hybrid DFT (HSE06) gives interstitial Ru in monoclinic HfO2 (P21/c) (charge -1, spin 1/2, about C1 symmetry, nucleus: O with 3 Hf at 2.06 to 2.14 Å, 2.83 Å from the atom with the most spin) (remark: this charge is never the stable one) a principal ¹⁷O hyperfine value (smallest in size) of -9.51 MHz, a principal ¹⁷O hyperfine value (middle in size) of -9.66 MHz, a principal ¹⁷O hyperfine value (largest in size) of -19.5 MHz and a core-polarization part of the isotropic ¹⁷O hyperfine coupling of 2.38 MHz. harmonic transition-state theory on rev-vdW-DF2 gives CH3CHCH* → CH3CCH* + H* on Cu(111) (remark: this method missed its lab check on barriers) a log10 of the forward rate constant in s⁻¹ (200 °C) of 5.0, a log10 of the forward rate constant in s⁻¹ (300 °C) of 6.4, a log10 of the forward rate constant in s⁻¹ (400 °C) of 7.3 and a log10 of the backward rate constant in s⁻¹ (300 °C, per site at unit coverages) of 6.5. PBE0-D3(BJ)/SMD//B3LYP-D4 predicts that the attack of OH⁻ on Si(OH)3-OHf(OH)3 (a cluster representing hafnium silicate) that breaks the Si–O bond in water (plus 3 explicit H2O, etchant conc. 1 M, proceeding associatively) (remark: this method missed its lab check; includes the metal's uptake of water; the metal may hold too few waters; forms with a further bridge, which can be much lower, were left out) has a Gibbs energy of the reactant complex relative to the separated reactants (25 °C) of -70.5 kJ/mol, a Gibbs energy of the first transition state relative to the separated reactants (Si-O forms, 25 °C) of 14.3 kJ/mol, a Gibbs energy of the first intermediate relative to the separated reactants (adduct, 25 °C) of 2.2 kJ/mol, a Gibbs energy of the second intermediate relative to the separated reactants (adduct, 25 °C) of -17.3 kJ/mol, a Gibbs energy of the third transition state relative to the separated reactants (Si-O breaks, 25 °C) of -3.2 kJ/mol and a Gibbs energy of the product complex relative to the separated reactants (25 °C) of -55.1 kJ/mol. harmonic transition-state theory on optB88-vdW//rev-vdW-DF2 gives the reaction N2* → 2 N* on Si-terminated HfSi(210) (axes b < c < a) (remark: the same calculation in rev-vdW-DF2 missed its lab check on barriers) a log10 of the forward rate constant in s⁻¹ (200 °C) of 3.9, a log10 of the forward rate constant in s⁻¹ (300 °C) of 5.2, a log10 of the forward rate constant in s⁻¹ (400 °C) of 6.1, a log10 of the backward rate constant in s⁻¹ (300 °C, per site at unit coverages) of -10.7 and a log10 of the reaction probability per collision from the gas (300 °C) of -3.6. LAK with a full core hole on r2SCAN geometries predicts that an O atom (neighbours Ga at 1.85 Å (which has 4 O), Zn at 1.99 Å (5 O), In at 2.19 Å (6 O)) in amorphous InGaZnO_x (In/Ga/Zn molar ratio 2/1/2) (defect-free quenched configuration #3, spectral broadening 1 eV, measured ZnO peak used as the energy calibration standard) (remark: not checked against measurements; a learned potential made the glass) has a peak cross-section of the O K-edge absorption (1st of 3 peaks) of 1.07 Mb, a peak cross-section of the O K-edge absorption (2nd of 3 peaks) of 0.60 Mb and a peak cross-section of the O K-edge absorption (3rd of 3 peaks) of 0.38 Mb. ωB97M-V//ωB97X-D3(BJ) predicts that gaseous SiH2 (name: silylene) has a change in the cation's energy on relaxing from the neutral's geometry of -0.40 eV and a change in the anion's energy on relaxing from the neutral's geometry of -0.01 eV. transition-state theory on optB88-vdW//r2SCAN+rVV10 gives the reaction O-H* + MoO2Cl2 → O-MoO2Cl* + HCl at a full inhibitor layer of (dimethylamino)trimethylsilane (bound by SiMe3(NMe2) + H* → SiC3H9* + C2H7N; 2.8 per nm²), less one molecule per cell, on amorphous SiO2 with 4.1×10¹⁴ OH/cm² (1.45 nm² supercell, gas pressure 10 Pa) (remark: not checked against measurements; one patch of a glass that a learned potential made; the slab has a lower form; with estimated vibrations) a log10 of the net rate per site in s⁻¹, ignoring competing reactions (250 °C) of -1.9, a log10 of the net rate per site in s⁻¹, ignoring competing reactions (400 °C) of -1.5 and a log10 of the net rate per site in s⁻¹, ignoring competing reactions (550 °C) of -1.2. r2SCAN+rVV10 gives the etch step *ReF5 + *F → ReF6(g) (the Re is an adatom, and takes F from the terrace) on Re(0001) with a terrace F density of 8.6 per nm² (cell area 1.05 nm²) a zero-point correction to the activation barrier of 0.00 eV. RPBE//rev-vdW-DF2 gives CH3OH(ads) → CH2OH(ads) + H(ads) on Mo(110) at a Br precoverage of 6.2 nm⁻² (A = 1.12 nm²) (remark: any barrier to entering the layer is left out) an energy of the transition state relative to the gas-phase reactant of 1.21 eV. HSE06 on r2SCAN geometries predicts that a Zn atom (bonded to 4 O at 1.96 to 2.11 Å) in non-crystalline InGaZnO4 (quenched, defect-free, sample ID 2) (remark: such values missed their lab check; a learned potential made the glass) has a quadrupole coupling C_Q of ⁶⁷Zn of 18.2 MHz. harmonic transition-state theory on r2SCAN+rVV10//rev-vdW-DF2 gives the reaction CNH2* → NH2* + C* on Ir(111) (remark: the same calculation in rev-vdW-DF2 missed its lab check on barriers) a log10 of the forward rate constant in s⁻¹ (200 °C) of -5.9, a log10 of the forward rate constant in s⁻¹ (300 °C) of -2.7, a log10 of the forward rate constant in s⁻¹ (400 °C) of -0.4 and a log10 of the backward rate constant in s⁻¹ (300 °C, per site at unit coverages) of 0.7. r2SCAN+rVV10 predicts that a 3-atom Mo cluster on TiN(111), with a full layer of O in the places of the next N, and H on one O in three (most stable structure located, not reacted with the substrate) (remark: this method missed its lab check; rests on an intact structure that is metastable against reacting with the surface; an idealized termination) has a binding energy per atom against isolated adatoms (positive if bound) of 1.23 eV, an energy to detach one atom as an isolated adatom of 1.57 eV, an energy per atom relative to the bulk metal of 3.50 eV and a binding energy per atom against free atoms (positive if bound) of 2.49 eV.